According to B3LYP-D4/C-PCM, the second saddle point on the path by which HF and H₃O⁺ together cleave the In–N bond of the InN model compound InF₂(H₂O)-NHIn(OH)₂(H₂O) in water (3 further explicit waters, etchant at 1 mol/L, its parts already together, a path on which the metal first binds the new group; at this point: In-N breaks and 2 H transfers) has a In-N distance (bond to the leaving group) of 2.997 Å and a magnitude of the imaginary frequency of 134 cm-1.

At the ωB97X-D3(BJ) level, the gas-phase protolysis InCl3 + HN(CH3)2 → In(N(CH3)2)Cl2 + HCl shows a In-N distance (new bond in the first product) of 1.98 Å, a In-N Mayer bond order (new bond in the first product) of 1.10, a Hirshfeld charge on the In in the first product of 0.66 e, a H-Cl distance (new bond in the second product) of 1.28 Å and a H-Cl Mayer bond order (new bond in the second product) of 0.99.